* bare W(110), reaction [C4H7O]* + MoOCl4 → Cl* + [C4H7O]MoOCl3* at a full inhibitor layer of butanal (bound by butanal → C4H7O* + ½ H2; 4.0 per nm²), 1.48 nm² cell, gas at 10 Pa: transition-state theory on rev-vdW-DF2//r2SCAN+rVV10 (remark: not checked against measurements; from a constrained structure, not a true saddle; the top may be a constrained point on the way into the layer; with estimated vibrations) decadic logarithm of the reverse reaction rate constant, k in s⁻¹, at 400 °C 8.6
* Cl atom loss on electron ionization of gaseous ZnCl(OCH2CF3) leaving a rearranged Zn(OCH2CF3)⁺ cation and 2 free electrons: ωB97M-V//ωB97X-D3(BJ) (remark: not checked against measurements) thermodynamic energy threshold E_thr at 0 K 12.76 eV